gas-phase dissociative electron attachment e⁻ + CuCl(CNMe) → CuCl + CNMe⁻ (as loosely held pieces), CNMe: methyl isocyanide; PBE0-D3(BJ)//ωB97X-D3(BJ) (remark: not checked against measurements); thermochemical threshold at 0 K: 2.63 eV
the gas-phase dissociative ionization e⁻ + AlMe3(NCMe) → AlMe3⁺ + MeCN + 2 e⁻, NCMe: acetonitrile; CCSD(T)//ωB97X-D3(BJ) (remark: not checked against measurements); thermochemical threshold at 0 K: 9.71 eV
the gas-phase dissociative ionization e⁻ + SrI → Sr⁺ + I + 2 e⁻; r2SCAN-D4//ωB97X-D3(BJ) (remark: not checked against measurements; the neutral has a lower form); thermochemical threshold at 0 K: 8.66 eV
gas-phase ion-pair formation e⁻ + SnH(OMe)2 → Sn(OMe)2⁺ (rearranged) + H⁻ + e⁻; PBE0-D3(BJ)//ωB97X-D3(BJ) (remark: not checked against measurements); thermochemical threshold at 0 K: 8.58 eV
gas-phase dissociative electron attachment e⁻ + AsH2Et → AsHEt + H⁻; r2SCAN-D4//ωB97X-D3(BJ) (remark: not checked against measurements); thermochemical threshold at 0 K: 2.35 eV
electron-attachment-induced dissociation of gaseous MgF into F⁻ and a neutral magnesium atom; ωB97M-V//ωB97X-D3(BJ) (remark: not checked against measurements); thermochemical threshold at 0 K: 0.92 eV
gas-phase ion-pair formation e⁻ + MoO(OEt) → MoO⁻ + OEt⁺ (rearranged) + e⁻; ωB97M-V//ωB97X-D3(BJ) (remark: not checked against measurements; a ground state's spin is unsure); thermochemical threshold at 0 K: 9.54 eV
gas-phase DEA reaction ClOF + e⁻ → ClF + O⁻; CCSD(T)//ωB97X-D3(BJ) (remark: not checked against measurements); thermochemical threshold at 0 K: 0.22 eV
the gas-phase dissociative ionization e⁻ + SbH2(NCO) → SbH(NCO)⁺ + H + 2 e⁻; PBE0-D3(BJ)//ωB97X-D3(BJ) (remark: not checked against measurements); thermochemical threshold at 0 K: 10.90 eV
the gas-phase dissociative ionization e⁻ + GeH3(NHtBu) → GeH2(NHtBu) + H⁺ + 2 e⁻; B2GP-PLYP-D3(BJ)//ωB97X-D3(BJ) (remark: not checked against measurements); thermochemical threshold at 0 K: 16.90 eV
gas-phase dissociative ionization e⁻ + PMe2Ph → PMePh + CH3⁺ + 2 e⁻; ωB97M-V//ωB97X-D3(BJ) (remark: not checked against measurements); thermochemical threshold at 0 K: 12.73 eV
reaction NCl3(g) + e⁻ → NCl2⁺(g) + Cl⁻(g) + e⁻; B2GP-PLYP-D3(BJ)//ωB97X-D3(BJ) (remark: not checked against measurements); thermochemical threshold at 0 K: 7.87 eV